DFT results

ordered Ba1.5Ca0.5Mg [P4/mmm] | r²SCAN | calculated VBM–CBM gap: 0.0 eV
In2Al5As4Sb3 [R3m] | r²SCAN | V/N: 27 Å^3/atom
ordered Sc0.5In0.5N [R3m], -1.5% biaxial strain in the (0001) plane | rSCAN | calculated VBM–CBM gap: 1.6 eV
B5N2P2As [I-4m2], -1% uniaxial strain along [001] | GGA-PBEsol (remark: without LO-TO splitting) | top zone-centre optical mode: 921 cm-1
ordered Si0.75Ge0.25 [Fm-3m] | GGA-PBEsol (remark: doubtful: the k-mesh, or the interpolation on it, may be too coarse) | D(E) averaged from about 0.2 eV below to about 0.2 eV above EF: 0.452 states/eV per atom | ⟨vF⟩: 14.46 10⁵ m/s
Bi2AsN [P4/mmm] | r²SCAN | lowest zone-center optical phonon frequency (negative if imaginary): -280.9 cm-1
ordered Cs0.5Rb0.5NaS [P4mm] | PET-MAD-S 1.6 (machine-learned potential) | lowest zone-center optical phonon frequency (negative if imaginary): 60.02 cm-1 | average lattice thermal conductivity at room temperature: 1.393 W/m-K | κL (⊥ c, 300 K): 1.605 W/m-K | c-axis component of the lattice thermal conductivity tensor at room temperature: 0.968 W/m-K | κl,avg (300 K, no isotope scattering): 1.395 W/m-K
Zr4CN [I-4m2] | GGA-PBEsol | ΔHf: -1.0 eV per atom